a polar o-phase (Pca21) ZrO₂ (111) film with 6 layers of metal ions and vacuum on both sides (polar axis c, with 1 × (OH⁻ added on the positive face and H⁺ added on the negative face), doped with 2 N for O and 1 O vacancy per 46 Å² cell, dopants in the middle layers) was studied in r²SCAN on r²SCAN+rVV10 geometries (remark: not checked against measurements; the doped film is only metastable), where its solution energy (taking up NH3 and giving off H2O) equals 3.053 eV per N. Within one-shot HSE06 on r²SCAN+rVV10 orbitals and geometries, a polar o-phase (Pca21) HfO₂ (001) film with 6 layers of metal ions and vacuum on both sides (polar axis c, 1×2 cell, with 2 × (OH⁻ added on the positive face and H⁺ added on the negative face), doped with 1 N for O and 1 F for O per 52 Å² cell, dopants in the outermost cation layer at the polarization's positive face) (remark: not checked against measurements; includes a lasting rearrangement of the host) is found to have a solution energy (taking up HF and NH3 and giving off H2O) of 0.121 eV per N.